DFT results

crystalline WAlC2 on top of HfO2, with 2 interfacial O atoms per nm²
functional: r²SCAN
remark: a learned potential made the glass
work function of the parted electrode: 4.945 eV
unrelaxed work of separation: 3.119 J/m²

Tl dissolved in Ta at 750 K
functional: r²SCAN
free energy of segregation to grain boundaries: -0.481 eV
segregation energy at the deepest site: -0.239 eV
volume added per dissolved atom: 3.624 Å³

K0.5Na0.5Ta0.25Nb0.75O3/NaTaO3 heterostructure, pseudomorphic on KNbO3(001)
functional: a dielectric-dependent hybrid + SOC
hole barrier from the first layer into the second: 0.192 eV
theoretical first layer's gap: 3.078 eV
theoretical second layer's gap: 4.049 eV

PtAl2 on Ge(001)
functional: r2SCAN with HSE06 band edges
remark: this method failed its lab check
electron barrier: 0.63 eV
hole barrier: 0.02 eV